Computed values

Si3Ge in the P-4m2 structure with 2.08% substitution of Si by Se (7.5×10²⁰ cm⁻³), ordered alloy, neutral dopant supercell, mm2 site bonded to 2 Si and 2 Ge, cell not relaxed after doping (undoped r2SCAN lattice), no spin-orbit
functional: HSE06 on r²SCAN geometries
remark: not checked against measurements; another form is close in energy, and other methods may prefer it; a negative gap means that bands overlap; its carriers are neither clearly free nor bound
theoretical gap between the doped cell's filled and empty bands (at the sampled k-points): -0.244 eV

hydroxylated m-HfO2(001) slab with 7.6 bridge-bonded OH per nm² of surface, C atom (bonded to O and 2 C) of intact adsorbed hexafluoroacetylacetone (enol), surface coverage 0.95 nm⁻²
functional: r²SCAN on r²SCAN+rVV10 geometries
remark: at best metastable, as a reacted form is lower
Bader charge of C (ground state): 0.63 e
Bader charge of C (with the core hole, counting its charge): -0.47 e
adsorbate's gain of Bader electrons with the core hole (which overstates the charge transfer): 0.22

TiC (Fm-3m, No. 225), S interstitial defect (S_i), alternative low-energy site, S kicks out a host C atom and occupies its site, coordinated by 6 Ti and 3 C, 0.03 Å from the nearest ideal C position, with host C displaced off-lattice
functional: RPBE on rescaled r²SCAN geometries
remark: not checked against measurements; the lowest interstitial has a host atom off its site, which may take a high barrier to reach
relative energy (above r2SCAN's most stable site, which has S next to 6 Ti, host C displaced off the lattice sites; without zero-point energy): 0.11 eV

SiH3Cl on Si-terminated C54 TiSi2(111) with preadsorbed N(CH3)2 (3.7 nm⁻²), in-plane cell area 1.36 nm²
functional: optB88-vdW//rev-vdW-DF2
remark: the same calculation in rev-vdW-DF2 missed its lab check on clean surfaces; an adsorbed state may be short-lived; it may split as it lands
adsorption energy (negative if bound): -0.40 eV

Mo at the Ru(0001)/TiN(001) coincidence interface, area per solute 1.01 nm², supercell with 16:11 surface cells, rotation angle 4.3°, in-plane strains in TiN of 3.1% and -0.2%
functional: PBEsol
remark: not checked against measurements; an idealized interface, with no sites tried inside the TiN
segregation energy from a substitutional site in bulk Ru (negative if bound) (most stable site): -0.32 eV

amorphous SiO2 surface with 4.1 OH groups per square nanometer, reaction O-SiH2Me* + H2O → O-SiHMe(OH)* + H2 (co-reactant's ligand exchange; following O-H* + SiH3Me → O-SiH2Me* + H2; the grafted Si is bonded to one O of the surface), in-plane supercell area of 1.45 nm²
functional: r²SCAN+rVV10
remark: one patch of a glass that a learned potential made; charges from the smooth valence density
Bader charge of the reacting Si atom at the transition state: 2.91 e

Ta(NMe2)5 adsorbed on bare Ti(0001), coverage 0.84 per nm², intact
functional: r²SCAN+rVV10
remark: partly dissociated, with a bond stretched by over 18%; may include a change of the slab's magnetic state; the slab's magnetism is unchecked; the slab's magnetism is probably much exaggerated; at best metastable, as a reacted form is lower in r2SCAN+rVV10
deformation energy of the surface: 1.37 eV
deformation energy of the adsorbate: 4.89 eV
interaction energy of the deformed adsorbate and surface: -8.09 eV
nonlocal dispersion term of the adsorption energy: -1.31 eV

gas-phase reaction in which H2S adds oxidatively to the acetylacetonato complex Ir(acac)(CO)2 to produce IrH(acac)(SH)(CO)2, acac: acetylacetonate
functional: r²SCAN-D4//ωB97X-D3(BJ)
remark: the same calculation in ωB97M-V missed its lab check on transition metals' reaction enthalpies
reaction enthalpy at 298 K: -27.7 kJ/mol

single In adatom on clean Si(100)-p(2×2) with buckled dimers
functional: transition-state theory on r²SCAN+rVV10
remark: this method missed its lab check on barriers; may depend on the cell and k-mesh
rate per path of hopping in the second easiest direction (25 °C): 5.4e+06 s⁻¹
rate per path of hopping in the second easiest direction (100 °C): 7.4e+07 s⁻¹
rate per path of hopping in the second easiest direction (250 °C): 1.5e+09 s⁻¹
rate per path of hopping in the second easiest direction (400 °C): 7.8e+09 s⁻¹

protonolysis reaction SiH3N(CH3)2(g) + H2O2(g) → SiH3OOH(g) + HN(CH3)2(g)
functional: ωB97X-D3(BJ)
reaction entropy at 298 K and 1 bar: 4.0 J/(mol K)
zero-point contribution to the reaction enthalpy: 2.8 kJ/mol

TiAl3 (I4/mmm, No. 139), H-vacancy pair (H_i–V_Ti), D0_22 structure
functional: LAK + defect scattering theory
remark: not checked against measurements
residual resistivity in the dilute limit (averaged over directions): 38.6 μΩ cm per at.%

amorphous In-Zn oxide (In:Zn = 1:2), O atom (of a hydroxyl; neighbours Zn at 1.97 Å (which has 4 O), Zn at 2.19 Å (5 O); H at 0.976 Å; 0.98 Å from the defect) at interstitial H (charge -1; as a hydroxyl; nearest metals Zn at 2.4 Å, Zn at 2.5 Å, Zn at 2.5 Å, Zn at 2.5 Å and In at 3.1 Å)
functional: HSE06 ΔSCF on r²SCAN geometries
remark: a learned potential made the glass; it may ionize in a larger cell; metals trap two of the electrons, and in HSE06 such forms are almost never as stable as charge +1; includes a lasting rearrangement of the glass; without the cell's charged background, about 0.2 eV higher per unit of positive charge
core-level O 1s binding-energy shift (relative to its element's mean in the defect-free film): 0.52 eV

zinc-blende AlAs (F-43m), O on As's site next to a vacancy of Al, charge 0, C3v symmetry, local vibrational mode: the highest of 5, 2-fold degenerate
functional: r2SCAN
remark: the ground state's spin is unsure
isotope shift of the harmonic wavenumber (¹⁸O in place of ¹⁶O at the defect's O): -19.8 cm-1

non-crystalline In–Ga–Zn oxide with [In]:[Ga]:[Zn] = 1:4:1, O atom (of a hydroxyl; neighbours Zn at 2.01 Å (which has 4 O), In at 2.27 Å (5 O), In at 2.62 Å (7 O); H at 0.970 Å; 0.97 Å from the defect) at interstitial H (charge +1; as a hydroxyl; nearest metals Zn at 2.4 Å, In at 2.7 Å, In at 2.8 Å, Zn at 2.9 Å and Ga at 3.2 Å)
functional: HSE06 ΔSCF on r²SCAN geometries
remark: a learned potential made the glass; without the cell's charged background, about 0.2 eV higher per unit of positive charge
core-level O 1s binding-energy shift (relative to its element's mean in the defect-free film): 1.88 eV

a-InZnO (In:Zn = 5:1), O atom (neighbours In at 2.16 Å (which has 5 O), In at 2.21 Å (6 O), In at 2.27 Å (6 O), In at 2.29 Å (6 O)), pristine, quenched model 4, 1 eV broadening, energies calibrated against the measured ZnO peak
functional: r²SCAN with a full core hole
remark: such values missed their lab check; a learned potential made the glass
onset of the O K-edge absorption (where the cross-section reaches 0.25 Mb): 531.50 eV
centroid of the O K-edge absorption (over 528 to 548 eV): 538.00 eV
peak energy of the O K-edge absorption (1st of 3 peaks): 533.4 eV
peak energy of the O K-edge absorption (2nd of 3 peaks): 537.6 eV
peak energy of the O K-edge absorption (3rd of 3 peaks): 543.8 eV

non-crystalline In–Ga–Zn oxide with [In]:[Ga]:[Zn] = 2:1:3, Zn atom (bonded to 4 O; 2.66 Å from the defect) at interstitial H (charge -1; as H on metal; nearest metals Zn at 1.7 Å, Zn at 1.7 Å, Zn at 2.6 Å, Zn at 2.7 Å and Zn at 3.0 Å)
functional: LAK on r²SCAN geometries
remark: such values missed their lab check; a learned potential made the glass; usually not the lowest form at this charge; includes a lasting rearrangement of the glass
quadrupole coupling C_Q of ⁶⁷Zn: 30.8 MHz

bare Pt(111) slab, O atom (bonded to H and C; donating an H bond to O) of intact adsorbed hexafluoroacetylacetone (enol), surface coverage 0.94 nm⁻²
functional: PBEsol ΔSCF on r²SCAN+rVV10 geometries
remark: not checked against measurements
core-level O 1s binding-energy shift (relative to O bonded to H and C in gaseous Hhfac, after adding the adsorbate-free surface's work function): -2.56 eV

TiO2 (P4_2/mnm, No. 136), rutile structure, uniaxial tensile stress along [001]
functional: RPBE
remark: the same calculation in r2SCAN missed its lab check; in r2SCAN an instability sets in before the peak
ideal tensile strength (first peak of the true stress): 41.8 GPa

hydroxylated α-Al2O3(1-102) substrate with 4.1 × 10¹⁴ terminal and 4.1 × 10¹⁴ bridging OH groups per cm², surface O atom (bonded to 3 Al, and to Al of the adsorbate; 1.2 Å below the adsorbate-free surface's top heavy atom) beside reacted AlMe3 (split into C2H6Al (on Al and O) and CH3 (on Al)), surface coverage 0.82 nm⁻²
functional: r²SCAN+rVV10
remark: other products may be lower
shortest bond length O-Al: 1.93 Å
longest bond length O-Al: 2.02 Å
bond length O-Al (to the adsorbate): 1.83 Å

bare molybdenum (110) substrate, band of the bend of CH bonded to two C and three Mo (mixed with the bend of CH bonded to two C, Mo and Pt; the 2nd highest in wavenumber of 4 such; one mode per cell) at the reacting site after the step Pt(MeCp)Me3 → Pt(MeCp)Me2* + Me*, in-plane cell area of 1.1 nm²
functional: r²SCAN+rVV10
remark: not checked against measurements; other bonds also changed, which the equation doesn't show; the product may have lower forms
infrared intensity (per cell, field normal to the surface): 0.9 km/mol

atomic H adsorbed on Si-terminated Mo3Si(110) precovered with 8.9 Si per nm², 1.35 nm² cell
functional: optB88-vdW//rev-vdW-DF2
remark: the same calculation in rev-vdW-DF2 missed its lab check on clean surfaces
formation energy (against H2(g)): -0.40 eV
change in adsorption energy from the clean surface (positive if weaker): -0.38 eV

amorphous InGaZnO4 with a low mass density of 5.53 g cm⁻³, O atom (neighbours Ga at 1.81 Å (which has 4 O), Ga at 1.88 Å (4 O), In at 2.18 Å (4 O); 3.3 Å from the defect) at an O vacancy with one H 2.4 Å away (charge 0; as H on metal; the missing O was bonded to 2 In and 1 Zn; the metals nearest to the vacant site are In at 1.9 Å, In at 2.3 Å, Zn at 2.4 Å, In at 3.2 Å and Zn at 3.3 Å)
functional: LAK on r²SCAN geometries
remark: a learned potential made the glass; this form is never the stable one in HSE06
net s spin on the atom (in its PAW sphere): 0.006 electrons
net p spin on the atom (in its PAW sphere): 0.036 electrons

amorphous HfO2/monolayer MoS2 stack, O atom (bonded to 5 Hf at 2.13 to 2.79 Å; 2.3 Å from the defect's centre; 6.1 Å into the amorphous HfO2 from the other interface) at an O vacancy (charge +2; 6.1 Å into the amorphous HfO2 from the interface) in a stack
functional: PBEsol ΔSCF on HSE06+D3(BJ) geometries
remark: atoms' shifts narrowly missed their lab check; one small model of the interface; includes a wider rearrangement of the stack
core-level O 1s binding-energy shift (relative to the mean line inside the amorphous HfO2 without the defect): 0.41 eV
initial-state part of the O 1s shift (relative to the mean line inside the amorphous HfO2 without the defect): 0.58 eV
final-state (screening) part of the O 1s shift (relative to the mean line inside the amorphous HfO2 without the defect): -0.17 eV

atomic Ir adsorbed on Ir(100)
functional: r²SCAN+rVV10//rev-vdW-DF2
remark: the same calculation in rev-vdW-DF2 missed its lab check
formation energy (against Ir(s)): 0.91 eV

Si-terminated MoSi2(10-11) slab (hexagonal bulk structure) with SiBr2CH3 adsorbed
functional: RPBE//rev-vdW-DF2
remark: the same calculation in rev-vdW-DF2 missed its lab check; some starts fell apart, so it may be short-lived
formation energy (against CH4(g), SiH4(g), HBr(g) and H2(g)): -1.17 eV

sixfold-coordinated site on GaF3(01-12), reaction Ga(HCOO)2* + F* → Ga vacancy + GaF(HCOO)2(g) at a top Ga atom (originally bonded to 6 F), surface area of 2.01 nm² per cell
functional: r²SCAN+rVV10
remark: not checked against measurements; a state may be metastable
desorption energy of the etch product: 5.65 eV

Sn diffusion along the coincidence interface of Rh(111) with Al-terminated α-Al2O3(0001), near-coincidence 3:1 cell, rotated through 30°, Al2O3 layer under -2.2% and -2.2% in-plane strain
functional: RPBE
remark: the same calculation in r2SCAN missed its lab check; an idealized interface; the cell's two interfaces act on each other across the thin layer
energy of the substitutional Sn above the most stable state of Sn there: 0.00 eV

F adatom on Al-terminated NiAl(100)
functional: optB88-vdW//rev-vdW-DF2
remark: the same calculation in rev-vdW-DF2 missed its lab check
adsorption energy (negative if bound): -6.06 eV
formation energy (against HF(g) and H2(g)): -2.27 eV

amorphous Ga-Zn oxide (Ga:Zn = 2:1), O atom (bonded to 2 Ga and 1 Zn; 2.19 Å from the defect) at an O vacancy with one H 3.0 Å away (charge -1; as H on metal; the missing O was bonded to 2 Ga and 2 Zn; the metals nearest to the vacant site are Ga at 1.1 Å, Ga at 1.7 Å, Zn at 2.5 Å, Ga at 3.2 Å and Zn at 3.4 Å)
functional: LAK on r²SCAN geometries
remark: such values missed their lab check; a learned potential made the glass; metals trap two of the electrons; includes a lasting rearrangement of the glass
quadrupole coupling C_Q of ¹⁷O: 4.69 MHz

amorphous Y2Si2O7, one Kr atom
functional: transition-state theory on r²SCAN+rVV10
remark: not checked against measurements; a learned potential made the glass; uncertain by an order of magnitude or more; a real film may be far more permeable; in some cells a lower path may be missing, or counted from a lower form of the glass
log10 of the permeability in mol/(m s Pa) (dilute gas, 25 °C, median over 5 cells): -91.0
log10 of the permeability in mol/(m s Pa) (dilute gas, 200 °C, median over 5 cells): -62.7
log10 of the permeability in mol/(m s Pa) (dilute gas, 400 °C, median over 5 cells): -48.4
log10 of the permeability in mol/(m s Pa) (dilute gas, 900 °C, median over 5 cells): -33.8

Se-substituted N dangling bond (three Ga back-bonds) near the SiO2/polar GaN interface, 1.1 Å from the SiO2/N-face GaN(000-1) interface (interface 2), on the GaN side
functional: HISS
remark: one site in one model; shallow levels aren't counted; its depth differs with its charge
stable charge with the Fermi level at the VBM of GaN: 2 e
stable charge with the Fermi level at the CBM of GaN: 0.00 e

BAs (F-43m, No. 216), shear plane (111), shear direction [1-10], remaining stresses zero
functional: RPBE
remark: the same calculation in r2SCAN missed its lab check
ideal shear strength (first peak of the true stress): 20.0 GPa